Calculated properties

Calculations on a H_i-N_O pair in monoclinic ZrO2 (space group P21/c, #14) (charge 0, at a 3-fold site of O, C1 symmetry, local vibrational mode: the 2nd highest of 2, a bend or wag of H across its bond to N) with HSE06 at r²SCAN's lattice yield a harm. freq. of 903 cm^-1.
Calculations on the band of the Si-H stretch of SiH2 bonded to Cl and Ge (2 modes per cell) at the reacting site after the step SiH2Cl2(g) → SiH2Cl* + Cl* (at neighbouring atoms of two dimers in one row (bare Ge and bare Ge)) on otherwise H-terminated Si(001)-2×1 (2.4 nm² cell) with PBEsol (remark: the product may have lower forms) yield a harmonic freq. (intensity-weighted avg.) of 2126 cm^-1.
Calculations on a Si_Ga-N_O pair in InGaZnO4 (space group P2/m, #10) (Ga and Zn ordered in rows, charge +1, C1 symmetry, local vibrational mode: the 2nd highest of 4, shared by the defect's N and Si) with r2SCAN (remark: its lab check passed, but had no case like this) yield a harm. freq. of 840 cm^-1, a harmonic LVM frequency ω with ³⁰Si instead of ²⁸Si as the defect Si atom of 829 cm^-1, a localised-mode wavenumber in the harmonic approximation for ¹⁵N rather than ¹⁴N on the defect's N site of 833 cm^-1 and a harmonic wavenumber after ¹⁶O → ¹⁸O isotopic substitution of one oxygen atom 1.67 Å from the defect's silicon of 830 cm^-1.
Calculations on Ti on Hf's site next to interstitial H in HfZrO4 (space group Pc) (polar orthorhombic phase, Hf and Zr in alternate (001) planes, charge +1, C1 symmetry, local vibrational mode: the highest of 2, mainly a stretch of O-H) with RPBE at r²SCAN's lattice yield a harm. freq. of 3537 cm^-1.
Calculations on a H_i center in molybdenite (MoS2) (space group P63/mmc, #194) (2H polytype, at the measured lattice, charge 0, Cs symmetry, local vibrational mode: the highest of 3, mainly a stretch of S-H) with PBEsol yield a harm. freq. of 1764 cm^-1.
Calculations on the band of the C-H stretch of CH2 bonded to C and N (mixed with the symmetric C-H stretch of CH3 bonded to N; the lower in wavenumber of 2 such; one mode per cell) at the reacting site after the step O-H* + Hf(NEtMe)4 → O-Hf(NEtMe)3* + HNEtMe on Ge(100)-(2×1), with one OH and one H on each dimer, and every OH on the same side of the row (1.3 nm² cell) with rev-vdW-DF2 (remark: the product may have lower forms) yield a harm. freq. of 2858 cm^-1.
Calculations on the band of the symmetric N-H stretch of NH2 bonded to Hf and Si (one mode per cell) at the reacting site after the step N-H* + Hf(NMe2)4 → N-Hf(NMe2)3* + HNMe2 on β-Si3N4(0001) surface terminated with 6.0 NH2 and 6.0 NH per nm² (1.5 nm² cell) with r²SCAN+rVV10 (remark: such values missed their lab check in r2SCAN+rVV10; the product may have lower forms) yield a harm. freq. of 3444 cm^-1, a band position with Morse anharmonic correction of 3286 cm^-1 and a harmonic wavenumber after deuteration (H → D) of 2492 cm^-1.
Calculations on gaseous BF(OH)⁺ (singlet, cation of: fluoro(hydroxo)boron) with ωB97X-D3(BJ) yield a harmonic vibrational frequency of mode 1 of 6 (ascending order) of 411 cm^-1, a harmonic vibrational frequency of mode 2 of 6 (ascending order) of 467 cm^-1, a harmonic vibrational frequency of mode 3 of 6 (ascending order) of 502 cm^-1, a harmonic vibrational frequency of mode 4 of 6 (ascending order) of 1061 cm^-1, a harmonic vibrational frequency of mode 5 of 6 (ascending order) of 2109 cm^-1 and a harmonic vibrational frequency of mode 6 of 6 (ascending order) of 3772 cm^-1.